Simulation summary

When NaFe4Mo5O20 (space group P-1) is calculated with r2SCAN+U, the electron effective mass along a is 3.8 m0.
We ran r2SCAN+rVV10 on Ti₄OTe₉I₄ (space group C2/c) and found that its conduction-band effective mass at 5° from the c axis is 1.1 m0, its electron effective mass at 5° from the normal to the bc plane is 5.0 m0 and its electron effective mass along b is 10 m0.